DFT results

We ran r2SCAN+rVV10 with HSE06 band edges on a Se substitutional on Br in K8At5Br3 in R-3m (remark: further charges may be stable) and found that its trap level Et − Ev (0/-) is 1.70 eV and its trap depth Ec − Et (0/-) is 2.31 eV.

When a neutral F vacancy in PdAu2F8 in P21/c (site 4e at 0.46 0.73 0.18, F-rich) is calculated with r²SCAN, the defect formation enthalpy ΔHf is 2.64 eV.

We ran r2SCAN+U on the (100) facet of V3IrO9 in C2/c (terminated by a half-occupied layer of Ir over O, from the bulk band edges) and found that its ionization potential is 6.67 eV.

We ran r2SCAN+rVV10 with HSE06 band edges on a missing Cl atom in Al3DyCl12 in P3112 (multiplicity 6, Wyckoff letter c, fractional position 0.01, 0.18, 0.51) and found that its ZPL (h⁺ capture at q = 0) is 3.60 eV, its reorganization energy for hole capture by the q = 0 defect is 1.73 eV, its peak emission energy Eem for hole capture at charge 0 (if radiative) is 1.87 eV and its spectral width of the emission at T = 300 K (h⁺ capture, initial q = 0) is 0.74 eV.

When Ba in dilute solid solution in CuAu-type PtNi is calculated with r²SCAN (remark: it replaces Ni), the dissolution enthalpy under solute-saturated conditions is 5.43 eV and the relaxation volume ΔV_rel is 22.6 Å³ per solute atom.

We ran r²SCAN on the (0001) facet of Mn2Er in P63/mmc (terminated by a half-occupied layer of Mn over Er) and found that its surface relaxation Δz of the outer Mn atoms (relative to the slab center, outward positive) is -0.20 Å.

We ran r²SCAN on the (120) facet of AgLaAs2 in Pbcm (terminated by As over As and La) and found that its mean in-plane tensile surface stress is 0.8 N/m.

We ran r²SCAN on Li on Ga's site next to N on O's site in beta-Ga2O3 in C2/m and found that its Eb (energy released on pairing) for Li_Ga^{+} + N_O^{2+} ⇌ (Li_Ga–N_O)^{3+} is 3.71 eV, its Eb (energy released on pairing) for Li_Ga^{0} + N_O^{2+} ⇌ (Li_Ga–N_O)^{2+} is 3.03 eV, its Eb (energy released on pairing) for Li_Ga^{0} + N_O^{+} ⇌ (Li_Ga–N_O)^{+} is 2.32 eV, its Eb (energy released on pairing) for Li_Ga^{-} + N_O^{+} ⇌ (Li_Ga–N_O)^{0} is 1.55 eV, its Eb (energy released on pairing) for Li_Ga^{2-} + N_O^{0} ⇌ (Li_Ga–N_O)^{2-} is -0.27 eV and its Eb (energy released on pairing) for Li_Ga^{2-} + N_O^{-} ⇌ (Li_Ga–N_O)^{3-} is -1.54 eV.

We ran r²SCAN on a random solid solution of MnIr0.75Pd0.25 in P4/mmm and found that its E_f is -0.45 eV per atom.

We ran r²SCAN on the (22-1) facet of magnesium tungstate in P2/c (terminated by 0.5 O (out of MgWO4) over MgWO3.5 (out of MgWO4) and MgWO4) and found that its energy of occupied surface states above the valence band maximum is 0.19 eV and its mean in-plane tensile surface stress is 2.0 N/m.

When the (111) facet of IrCuF6 in P-1 (terminated by a half-occupied layer of F over 2 F and CuIr) is calculated with r²SCAN, the local magnetic moment of the topmost Cu atoms is 0.68 μB and the local magnetic moment of the topmost Ir atoms is 0.53 μB.

When a missing K atom in KNd(SO4)2·H2O in P21/c is calculated with r2SCAN with HSE06 band edges (remark: further charges may be stable; 4f levels left out), the trap level Et − Ev (0/-) is 1.73 eV and the trap depth Ec − Et (0/-) is 5.80 eV.

When interstitial H in Y4Si2O7S3 in I41/amd is calculated with HSE06, the trap level Et − Ev (+/-) is 2.35 eV and the trap depth Ec − Et (+/-) is 1.18 eV.

We ran r²SCAN on a random solid solution of V0.5Mn0.5B2 in P6/mmm and found that its average first-neighbour V–B interatomic distance is 2.30 Å and its average first-neighbour Mn–B interatomic distance is 2.30 Å.

When Y2N in P-3m1 is calculated with r2SCAN+rVV10, the monolayer thickness between outermost atomic centers is 2.64 Å, the monolayer strain on release from the crystal is -0.6 %, the interlayer distance in the bulk crystal is 5.89 Å and the closest atomic contact between neighboring layers is 3.81 Å.

When the (110) facet of RhCr3 in Pm-3n (terminated by a half-occupied layer of Rh over Cr) is calculated with r²SCAN, the vacuum work function is 4.10 eV.

When the (100) facet of IrLaSi in P213 (terminated by Ir over La) is calculated with r²SCAN, the mean in-plane tensile surface stress is 0.8 N/m.

We ran r²SCAN on the (100) facet of GaCuSr2O3S in P4/nmm (terminated by GaCuSr2O3S over GaCuSr2O3S) and found that its surface energy is 1.00 J/m².

When a neutral missing S atom in As2Se2S in C2/m (sulfur-rich environment) is calculated with r2SCAN+rVV10, the defect formation enthalpy ΔHf is 1.17 eV.

When the (100) facet of InRuSc2 in P4/mmm (terminated by a half-occupied layer of Sc over RuIn) is calculated with r²SCAN, the vacuum work function is 3.04 eV.

We ran r²SCAN on an electron trapped by its own lattice distortion in trigonal lithium niobate and found that its polaron binding energy is 0.37 eV, its Ec − Et is 0.99 eV and its lattice deformation energy is 0.62 eV.

When the (101) facet of Co3Rb2S4 in Ibam (terminated by S over S) is calculated with r²SCAN, the energy of occupied surface states above the valence band maximum is 0.20 eV and the mean in-plane tensile surface stress is 0.3 N/m.

When Ga at a substitutional site paired with Te at a substitutional site in diamond cubic silicon in Fd-3m is calculated with HSE06, the Eb (energy released on pairing) for Ga_Si^{-} + Te_Si^{2+} ⇌ (Ga_Si–Te_Si)^{+} is 1.31 eV and the Eb (energy released on pairing) for Ga_Si^{-} + Te_Si^{+} ⇌ (Ga_Si–Te_Si)^{0} is 0.97 eV.

We ran r2SCAN+rVV10 on ordered Bi2Te2.5S0.5 in Cm and found that its area-normalized exfoliation energy is 17.8 meV/Å², its exfoliation energy per atom is 58 meV per atom and its vacuum level shift ΔE_vac across the layer is 0.34 eV.

We ran r2SCAN+rVV10 on Ti2CrTe6 in C2/m and found that its area-normalized exfoliation energy is 21.4 meV/Å², its exfoliation energy per atom is 88 meV per atom, its monolayer density of states at the Fermi level is 0.18 per eV per atom, its monolayer work function is 5.17 eV and its monolayer total magnetic moment is 2.7 μB per formula unit.

When the (110) facet of InLi2 in Cmcm (terminated by Li over Li and In) is calculated with r²SCAN, the vacuum work function is 2.83 eV.

We ran r2SCAN+rVV10 on a neutral Ga vacancy in LaGaBi2 in P6/mmm (Ga-rich) and found that its formation energy before geometry optimization is 1.21 eV.

When Ca3In2As4 in Pnnm is calculated with r2SCAN+rVV10, the cell volume per atom is 25.5 Å³ per atom.

We ran r2SCAN with HSE06 band edges on Be on B's site in CsTaB2O6 in Pmn21 (in the growth that favours it most) (remark: further charges may be stable) and found that its formation energy in the 0 charge state with the Fermi level at the valence band maximum is 1.87 eV and its formation energy in the -1 charge state with the Fermi level at the valence band maximum is 3.29 eV.

When the (021) facet of Co2Mn in Cmcm (terminated by Mn over Co) is calculated with r²SCAN, the surface energy is 2.50 J/m².

We ran r2SCAN+rVV10 on the (0001) facet of hafnium tungstate in P-3m1 (terminated by O over W) and found that its surface energy is 0.29 J/m².

We ran r²SCAN on the (001) facet of Zr-umbite (K2ZrSi3O9·H2O) (terminated by H over H, O, a half-occupied layer of O, Si, a half-occupied layer of O, KO and KO, from the bulk band edges) and found that its electron affinity χ is 2.58 eV.